compound, space group, case, method, remark, result
"a rearranged form of amorphous InGaZnO4 with OH, after adsorbing 0.9 HCl per nm²", -, 1.16 nm² cell, r2SCAN+rVV10, "a rebuilt layer, which a real surface needn't reach; from a provisional projection; one patch of a glass that a learned potential made", "avg. ICOHP (In–O back bonds, intact), before modification, surface In binding 1 added Cl -3.20 eV; avg. ICOHP (In–O back bonds, intact), after modification, surface In bound to 1 added Cl -3.12 eV"
CH3NH2 adsorbed on Si-terminated MnP-type RhSi(011) (axes b < a < c), -, -, detailed balance with unit sticking on RPBE//rev-vdW-DF2, the same calculation in rev-vdW-DF2 missed its lab check on binding energies, base-10 logarithm of the desorption rate constant in s⁻¹ at 200 °C 8.9; base-10 logarithm of the desorption rate constant in s⁻¹ at 300 °C 10.2; base-10 logarithm of the desorption rate constant in s⁻¹ at 400 °C 11.1
product-side complex on the gas-phase ligand-exchange pathway from GeCl4 + Al(C2H5)3 to GeCl3CH2CH3 + Al(C2H5)2Cl, -, S = 0, ωB97M-V//ωB97X-D3(BJ), not checked against measurements, enthalpy relative to the separated reactants at 298 K -182.0 kJ/mol
hcp Ru(0001) / Pnma Ru2Si(010) junction, -, "written bottom/top, 12:2 surface unit cells matched, mismatch strain up to 2.6%, each crystal twisted by 5° from the previous one (close-packed rows)", r²SCAN, an idealized interface, "d_int between the lower Ru and the upper Ru2Si 2.15 angstrom; interfacial Ru-Si bond length (shortest), lower Ru and upper Ru2Si 2.42 angstrom; shortest Ru-Ru distance (between the lower Ru and the upper Ru2Si) 2.50 Å"
WZ Al0.75Sc0.25N(0001) between (0001)-oriented hafnium plates with no voltage across them, -, "8 cation planes thick, ordered alloy with zigzag chains of the rarer cation, hcp Hf strained to fit the film, single domain, planes counted from the interface that the polarization points away from", r2SCAN+rVV10, not checked against measurements; an interface reacted, out-of-plane component of the cation–anion relative polar displacement for cation layer 1 2.17 angstrom; out-of-plane component of the cation–anion relative polar displacement for cation layer 2 0.57 angstrom; out-of-plane component of the cation–anion relative polar displacement for cation layer 3 0.56 angstrom; out-of-plane component of the cation–anion relative polar displacement for cation layer 4 0.56 angstrom; out-of-plane component of the cation–anion relative polar displacement for cation layer 5 0.57 angstrom; out-of-plane component of the cation–anion relative polar displacement for cation layer 6 0.57 angstrom
ZrCl4 adsorbed on fluorinated rutile TiO2(110) with 5.2 terminal and 5.2 bridging F per nm², -, "not dissociated, surface concentration 0.87E14 cm-2", r2SCAN+rVV10, "not checked against measurements; depends on the slab's thickness; the surface is metastable, as it has a lower form", binding energy to the surface (negative if bound) -0.71 eV
the reaction Ta(CH3)3Cl2* + AlH3* → Ta(CH3)3Cl* + AlH3Cl* on Al-terminated Al3Ta(110), -, -, optB88-vdW//rev-vdW-DF2, "the same calculation in rev-vdW-DF2 missed its lab check; an adsorbed state has a lower form, perhaps behind a barrier; a lower path, on which other bonds change too, may exist", activation energy E_a (reference: reactants adsorbed separately) 0.98 eV
"hydroxylated monoclinic HfO2(-111) surface (2.3 terminal OH/nm², 2.3 bridging OH/nm²)", -, "C atom (bonded to 2 H, C and Ru; one of 2 alike) of intact adsorbed tricarbonyl(2,3-dimethylbutadiene)ruthenium, at a coverage of 0.76/nm²", PBEsol ΔSCF on r2SCAN+rVV10 geometries, not checked against measurements, "core-level C 1s binding-energy shift (relative to C bonded to 2 H, C and Ru in gaseous Ru(dmbd)(CO)3) -0.09 eV"
Ti(NH)Br4/TiN(100) with mixed N/Ti termination, -, -, RPBE//rev-vdW-DF2, the same calculation in rev-vdW-DF2 missed its lab check, "formation energy ΔE_f with respect to solid titanium and gaseous HBr, NH3 and H2 -6.25 eV"
an O vacancy near the interface of amorphous ZrO2 on amorphous Al2O3, -, "0.9 Å into the amorphous Al2O3 from interface 1, total charge +1, reaction: H in the O vacancy → the vacancy + H on a nearby anion", r²SCAN, one path at one site in one model; the products have a lower arrangement; not checked against measurements, "backward barrier 0.43 eV; energy difference between final and initial states, E_f − E_i 2.69 eV"
"OH-terminated α-cristobalite SiO2(101), 4.9 single SiOH/nm²", -, "reaction O-Hf(NEtMe)3* + O3 → O-Hf(NEtMe)2(NMeCHMe-OOOH)* (oxidant's insertion; following O-H* + Hf(NEtMe)4 → O-Hf(NEtMe)3* + HNEtMe; the grafted Hf is bonded to one O and one OH of the surface), periodic surface cell, 1.63 nm²", r2SCAN+rVV10, an electron probably moves on adsorption; its electronic state is in doubt; the surface has already gained unpaired spins, zero-point correction to E_a from the adsorbed state -0.14 eV; zero-point vibrational energy (ZPVE) correction to the adsorption energy of the reactant before it reacts 0.07 eV
α-Al2O3, -, "substitutional Sb on the Al site (Sb_Al), spin magnetic moments of 0 and 1 μB in charge states +2 and +1, respectively", HISS, one charge is never the lowest (negative U); such values missed their lab check, "lattice relaxation energy in charge state +2, starting from the relaxed structure of charge state +1 2.05 eV; Huang–Rhys factor in charge state +2, starting from the geometry of charge state +1 35; effective vibrational energy ħΩ of the charge +2 state along the +2/+1 configuration coordinate 53 meV; lattice relaxation energy in charge state +1, starting from the relaxed structure of charge state +2 2.18 eV; Huang–Rhys factor in charge state +1, starting from the geometry of charge state +2 37; effective vibrational energy ħΩ of the charge +1 state along the +2/+1 configuration coordinate 53 meV"
clean W(110), -, "F atom (bonded to 3 W of the surface) of reacted HF (split into F (on W) and H (on W)), at a coverage of 0.88/nm²", r2SCAN ΔSCF on r2SCAN+rVV10 geometries, not checked against measurements; other products may be lower, "F 1s BE shift (after adding the work function of the surface without adsorbates, reference: F attached to H in HF vapor) -4.56 eV; F 1s BE shift, initial-state part (adsorbate-free surface WF added, reference: F bonded to H in gas-phase HF) 1.26 eV; final-state contribution to the F 1s core-level shift relative to F bonded to H in gas-phase HF, with the work function of the adsorbate-free surface added -5.82 eV"
NiSi2 (nickel silicide), -, "close-packed B-type step (triangular microfacet) on the (111) surface, fluorite structure, unreconstructed, terrace ending in a whole Si-Ni-Si layer, one layer high, from the vicinal (331) surface with terraces 7.7 Å wide, third lowest-energy edge termination in PBEsol at midway chemical potentials, whose least coordinated atom is Si with 4 neighbours, with 1 more Si atom per period than the crystal and its terraces would have, mean over the Si atoms with 7 neighbours within 2.80 Å", GGA-PBEsol, -, atomic shift from the bulk-truncated position perpendicular to the vicinal plane (positive toward the vacuum) 0.02 angstrom; mean bond-length relaxation (d − d_bulk)/d_bulk -0.4 %
orthorhombic TiSi2 (titanium silicide), Cmcm, off-center Pt on the Ti site, GGA-PBEsol, not checked against measurements, "formation energy above that of the most favorable Pt site, at the Ti-rich extreme where the formation energy of a native defect falls to zero 3.95 eV; formation energy above that of the most favorable Pt site, at the Si-rich extreme where the formation energy of a native defect falls to zero 0.16 eV; ΔE_f relative to the most stable Pt site (midpoint chemical potentials) 2.06 eV"
bare AlN(11-20), -, "reaction Zn (adatom) + Al (top layer) → Zn (top layer) + Al (adatom) (an adatom's exchange into the top layer), periodic surface cell, 1.07 nm²", RPBE//r2SCAN+rVV10, not checked against measurements, energy of reaction 2.43 eV; reaction energy into the product at the optimal site identified 1.96 eV